Hf2PdAu3 in P4mm, no. 99, Zr substitutional on Hf (next to 9 Au and 1 Pd), 1-in-8 replacement by DFT-r2SCAN → substitution energy E_sub -0.04 eV
Sr2CaNbO6 in P21/c, neutral Sr-on-Ca antisite, 40-atom cell, from the pure elements by DFT-HSE06 (remark: doubtful: it includes the strain energy of another functional's geometry) → formation energy 0.68 eV